Computed values

Crystal; Space group; Case; Theory; Remark; Resonant frequency of phonon–defect scattering [THz]
β-carborundum; -; point defect Fe_C, charge-neutral defect, Fe relaxed from the lattice site to an interstitial-like position next to a vacancy; PBEsol (partly with r2SCAN force constants) + T-matrix; "not checked against measurements; from a small supercell, whose images affect the defect strongly; rough, as a distortion around the defect is nearly unstable"; 2.5
carbon; Fd-3m; point defect B_i, charge-neutral, 1 unpaired spin; PBEsol (partly with r2SCAN force constants) + T-matrix; "not checked against measurements; leaves out scattering by the defect's spin or reorientation; from a small supercell, whose images affect the defect strongly"; 8.6
aluminium nitride; -; point defect Sc_Al, electrically neutral; r2SCAN + T-matrix; not checked against measurements; 5.2
elemental silicon; -; point defect Ar_i, electrically neutral; r2SCAN + T-matrix; not checked against measurements; 7.5
boron nitride; F-43m; point defect Ga_B, electrically neutral; r2SCAN + T-matrix; not checked against measurements; 7.3
gallium(III) arsenide; -; point defect Bi_As, electrically neutral; PBEsol (partly with r2SCAN force constants) + T-matrix; not checked against measurements; 1.4